[revPBE] TaC(110) surface (space group F-43m, #216), slab thickness = 5.1 Å (remark: doubtful: it includes the strain energy of another functional's geometry): surface energy σ = 2.02 J/m^2; vs experimental value: TaC (phase not stated): mean surface energy 1.29 J/m² (1373 K)
[HSE06@PBE] cubic K2PtBr6 (space group Fm-3m), (111) surface, 12.2 Å film: computed Eg^dir = 2.369 eV
[DFT-PBE] CdSbS2Cl (space group Pnma, #62), Se(Cl), 25% Se substitution: net spin magnetic moment per cell = 1.002 μ_B, maximum local spin moment = 0.465 μ_B
[PBE+D3] hexagonal La2O2S (space group P-3m1), (11-20) surface, 6.1 Å film: computed Eg^dir = 2.267 eV
[DFT (r2SCAN)] α-Bi2Pd(010) surface (space group C2/m, #12), slab thickness = 6.4 Å: average DOS within approximately ±0.2 eV of the Fermi level = 0.523 states/eV per atom
[PET-OMat-S (machine-learned potential)] Ni (space group Fm-3m, #225): longitudinal sound speed in the polycrystalline material = 6.045 km s⁻¹, isotropic aggregate VS = 3.207 km s⁻¹, θD from the mean sound velocity = 483.2 K; vs experimental value: longitudinal speed of sound 5850 m/s, transverse speed of sound 3 km/s (isotropic), Debye temperature 450 K (fcc)
[hybrid DFT (HSE06)] ordered Sc0.75Al0.25N (space group R-3m, #166), Hg(Al), 1 of 4 replaced: computed largest spacing between adjacent energy levels near the Fermi level = 0.669 eV, computed gap between the highest occupied and lowest unoccupied levels = 0.000 eV, net spin magnetic moment per cell = 0.998 μ_B, maximum local spin moment = 0.107 μ_B
[DFT-PBEsol] NaLi2H3 (space group P-3m1), (10-10) surface, 5.3 Å film: electron affinity χ = 2.08 eV
[DFT-PBEsol] Ni2CuZn (space group Fm-3m) (remark: doubtful): average DOS within approximately ±0.2 eV of the Fermi level = 0.281 states/eV per atom
[revPBE+D3(BJ)] BiSb3Se3Te3 (space group Pm, #6), neutral V(Te) (next to 1 Bi and 2 Sb), 40-atom cell, chemical potentials of the pure elements (remark: doubtful: it includes the strain energy of another functional's geometry): formation energy E_f = 1.91 eV
[DFT-PBEsol] MoRh (space group P-6m2), (11-20) surface, 4.1 Å film: average nearest-neighbor distance = 2.531 Å, geometric slab thickness excluding atomic radii = 2.590 Å, minimum atomic pair distance r_min = 2.429 Å
[DFT-PBEsol] Ge7C (space group P3m1, #156), Si(Ge) (site 5 of 7), 1 of 28 replaced: substitutional energy = -0.32 eV
[DFT-PBEsol] CaMgS2 (space group R-3m, #166): a = 3.828 Å, unit-cell parameter c = 18.71 Å, calculated density = 2.695 g/cc, average nearest-neighbor distance = 2.670 Å, minimum atomic pair distance r_min = 2.633 Å
[DFT (LDA)] GeSb2Se2Te2, neutral V(Te) (3-fold site) in a sheet, supercell of 28 atoms (remark: doubtful): electron affinity χ = 4.35 eV
[DFT-PBEsol] WSiGe (space group Pmmn), (010) surface, 12.1 Å film: work function = 4.52 eV
[DFT-PBE] ordered Sn0.5Si0.5O2(110) surface (space group C222_1, #20), slab thickness = 10.5 Å: electron affinity χ = 5.86 eV
[DFT-PBE] Hf4C3N (space group Pm-3m, #221): average DOS within approximately ±0.4 eV of the Fermi level = 0.193 states/eV per atom
[SCAN] ordered AlP0.5As0.5(11-20) surface (space group R3m, #160), slab thickness = 4.0 Å: computed Eg^dir = 2.491 eV
[HSEsol] CdHg4S5 (space group I-4m2), neutral S vacancy (site 3 of 3), 30-atom cell: computed largest spacing between adjacent energy levels near the Fermi level = 1.370 eV, computed gap between the highest occupied and lowest unoccupied levels = 1.370 eV
[DFT (LDA)] Mg2TiGeO6 (space group R3, #146), neutral V(Mg) (site 1 of 2), supercell of 40 atoms: net spin magnetic moment per cell = 2 μ_B, maximum local spin moment = 0.175 μ_B
[rev-vdW-DF2] Li2PdH4 (space group I4/mmm), neutral Pd-on-Li antisite, 28-atom cell, from the pure elements (remark: doubtful: it includes the strain energy of another functional's geometry): formation energy E_f = 2.35 eV
[DFT (r2SCAN)] Te2GeO6(010) surface (space group P2_1/c, #14), slab thickness = 10.3 Å: electron affinity χ = 4.11 eV
[PET-OMat-S (machine-learned potential)] ordered Al0.5Ga0.5P (space group P-4m2, #115): cell volume per atom = 20.9 A^3/atom
[DFT-PBE] TaAs (space group I4_1md, #109), neutral Ta(As), in the arsenic-rich limit, using a cell of 36 atoms (remark: doubtful: it includes the strain energy of another functional's geometry): formation energy E_f = 5.30 eV